DFT results

Calculations on inverse spinel FeGa2O4 in Imma with r2SCAN+U yield a B0 of 201 GPa. With r2SCAN, we obtain for MnFe2Ge3 in Cmmm an E_form of 0.0 eV/atom. Calculations on B4 Fe4 Pr1 in P4_2/n (non-spin-polarized) with r2SCAN yield a crystal density of 7.21 g/cc and a D(EF) of 0.711 per eV per atom. Calculations on Y2WO6 in I-42m with r2SCAN yield a B0 of 133 GPa.